Computed values

DFT (r2SCAN) run on Fe5Pt4 (105) surface (space group I4/mmm, #139) finished: E_surf = 2.13 J/m2
DFT (r2SCAN) run on Bi5TiNbWO15 (711) surface (space group C2, #5) finished: E_surf = 0.75 J/m2
DFT (r2SCAN) run on zinc oxysulfate (010) surface (space group P21/m, #11) finished: E_surf = 0.58 J/m2
DFT (r2SCAN) run on C14 ZrOs2 (20-23) surface finished: E_surf = 2.89 J/m2
DFT (r2SCAN) run on NdZnIn (10-13) surface (space group P63/mmc, #194) finished: E_surf = 1.02 J/m2
r2SCAN+rVV10 run on ordered Na2Se0.5S0.5 (101) surface (space group P4/mmm, #123) finished: E_surf = 0.34 J/m2
DFT (r2SCAN) run on CaBe8Cd7Ge16P32 (211) surface (space group I-4, #82) finished: E_surf = 0.76 J/m2
DFT (r2SCAN) run on Zr2Co3Ga (10-13) surface (space group P63/mmc, #194) finished: E_surf = 2.05 J/m2
RPBE run on PdSnSe2 (space group Pmn21), (010) surface finished: E_surf = 0.14 J/m2
DFT (r2SCAN) run on beta-silicon nitride (11-20) surface finished: E_surf = 2.16 J/m2 [experiment: Si3N4 (phase not stated): mean surface energy 1.8 J/m² (clean powder surface)]
DFT (r2SCAN) run on Ba2Nd2Fe4O11 (110) surface (space group Cmmm, #65) finished: E_surf = 1.08 J/m2
DFT (r2SCAN) run on scheelite lutetium orthovanadate (114) surface finished: E_surf = 1.02 J/m2
r2SCAN+rVV10 run on As3TeSe6 (010) surface (space group P21/m, #11) (remark: perhaps lowered by a distortion) finished: E_surf = 0.24 J/m2
DFT (r2SCAN) run on Ni2InO4 (331) surface (space group Fd-3m, #227) finished: E_surf = 1.40 J/m2
r2SCAN+U+rVV10 run on LaNiB3O7 (221) surface (space group Cmme, #67) finished: E_surf = 1.26 J/m2
r2SCAN+rVV10 run on PN9S (120) surface (space group P21/c, #14) finished: E_surf = 0.12 J/m2